DFT results

a single Hf adatom supported on a WS$_2$ monolayer sheet was studied in r²SCAN+rVV10 (remark: functionals disagree on its spin), where its nearest S neighbor distance in the transition-state geometry of the most favorable hop equals 2.39 Å, its transition-state height above the clean surface's topmost atom, for the lowest-barrier hop equals 1.61 Å, its net atomic charge from Bader analysis at the saddle of the easiest hop equals 1.09 e and its magnitude of the adatom's Hirshfeld spin moment at the transition state of the lowest-barrier hop equals 2.05 Bohr magnetons.

Within r²SCAN+rVV10, a single Cl adatom on monolayer 1T-ZrS2 is found to have a nearest S neighbor distance in the transition-state geometry of the most favorable hop of 2.42 Å, a transition-state height above the clean surface's topmost atom, for the lowest-barrier hop of 2.09 Å, a net atomic charge from Bader analysis at the saddle of the easiest hop of -0.30 e and a magnitude of the adatom's Hirshfeld spin moment at the transition state of the lowest-barrier hop of 0.48 Bohr magnetons.

Within r²SCAN+rVV10, one Au adatom on monolayer MoS$_2$ stretched biaxially by 3% is found to have a shortest interatomic distance to S at the equilibrium adsorption site (lowest in energy) of 2.30 Å, an adsorption height at the most stable site, measured from the clean surface's topmost atom of 2.27 Å, a Bader charge q in the most favorable site of -0.05 e and an unsigned Hirshfeld spin moment of the adatom in its ground-state adsorption site of 0.63 Bohr magnetons.